Simulation summary

At the harmonic transition-state theory on rev-vdW-DF2 level, the reaction MoCp(CO)2(NO)* + O* → MoCp(CO)(NO)* + CO2* on Mo(111) (remark: this method missed its lab check on barriers; a much lower path may exist; only an estimate, as no saddle converged) shows a log10 of the site-normalized forward rate constant in s⁻¹ at unit coverages, 200 °C of -15.5, a log10 of the site-normalized forward rate constant in s⁻¹ at unit coverages, 300 °C of -10.6, a log10 of the site-normalized forward rate constant in s⁻¹ at unit coverages, 400 °C of -7.2 and a 300 °C reverse rate constant per site at unit coverages, log10(k/s⁻¹) of -7.6.